crystal, system, method, remark, QCC C_Q for Zn-67 [MHz], EFG asymmetry parameter η
a-InGaZnO4 (cooling rate 3 K/ps), "Zn atom (bonded to 4 O; 2.36 Å from the defect) at an O vacancy holding one H (charge +1; as H on metal; the missing O was bonded to 2 Ga and 1 Zn; nearest metals Ga at 1.8 Å, Ga at 2.0 Å, Zn at 2.7 Å, Zn at 2.9 Å and Zn at 3.2 Å)", r²SCAN, such values missed their lab check; a learned potential made the glass, 34.1, 0.09